Calculated properties

Task: estimate the PET-MAD-S 1.6 (machine-learned potential) result for a neutral Se vacancy in Sn2S2SeTe (P3m1) (24-atom cell, from the pure elements) (remark: doubtful: it includes the strain energy of another functional's geometry).
Answer: ΔE<sub>f</sub> 1.57 eV

Q: What does MACE-MPA-0+D3(BJ) (machine-learned potential) give for a neutral W vacancy (site 2 of 2) in MoW3S8 (Imm2) (24-atom cell, from the pure elements)?
A: The ΔE<sub>f</sub> is 4.79 eV.

Task: estimate the GGA-PBE result for a neutral silicon vacancy in 2H-SiC (P6<sub>3</sub>mc) (36-atom supercell at +1.5% equibiaxial strain parallel to (0001), C-rich growth conditions).
Answer: ΔE<sub>f</sub> 6.91 eV

Task: estimate the PET-OMat-S (machine-learned potential) result for neutral antisite nitrogen on the aluminum sublattice (next to 4 P) in Ga<sub>3</sub>Al<sub>2</sub>NP<sub>4</sub> (Cm) (30-atom cell, chemical potentials of the pure elements).
Answer: ΔE<sub>f</sub> 4.11 eV

Q: What does r²SCAN give for a neutral lithium interstitial defect in ordered AlP<sub>0.5</sub>As<sub>0.5</sub> (R3m) (28-atom cell, chemical potentials of the pure elements)?
A: The ΔE<sub>f</sub> is 0.44 eV.

Q: What does GGA-PBE give for neutral antisite copper on the zirconium sublattice in Zr<sub>3</sub>Cu<sub>2</sub>Zn (Fd-3m) (24-atom cell, chemical potentials of the pure elements) (remark: doubtful: it includes the strain energy of another functional's geometry)?
A: The ΔE<sub>f</sub> is 0.27 eV.

Q: What does GGA-PBE give for neutral antisite tungsten on the tantalum sublattice in TaWN<sub>2</sub> (Pmm2) (32-atom cell, chemical potentials of the pure elements) (remark: doubtful: it includes the strain energy of another functional's geometry)?
A: The ΔE<sub>f</sub> is 2.18 eV.

Q: What does PBE+D3(BJ) give for a neutral lead vacancy (site 1 of 2) in PbI<sub>2</sub> (P6<sub>3</sub>mc) (supercell of 36 atoms, under lead-rich conditions)?
A: The ΔE<sub>f</sub> is 3.46 eV.

Task: estimate the PBE+D3(BJ) result for a neutral Al vacancy (site 2 of 4) in Al4TeSeS2 (P3m1) (32-atom cell, from the pure elements).
Answer: ΔE<sub>f</sub> 2.92 eV

Task: estimate the PET-OMat-S (machine-learned potential) result for a neutral nitrogen vacancy (site 3 of 3) in YSc<sub>4</sub>N<sub>5</sub> (R-3m) (30-atom cell, chemical potentials of the pure elements).
Answer: ΔE<sub>f</sub> 3.20 eV

Task: estimate the GGA-PBE result for a neutral oxygen vacancy (site 4 of 5) in Sc<sub>2</sub>TiSiO<sub>7</sub> (Cm) (33-atom cell, chemical potentials of the pure elements).
Answer: ΔE<sub>f</sub> 5.99 eV

Q: What does GGA-PBE give for a neutral O vacancy in Zn2SiO4 (I-42d) (28-atom cell, from the pure elements) (remark: doubtful: it includes the strain energy of another functional's geometry)?
A: The ΔE<sub>f</sub> is 4.58 eV.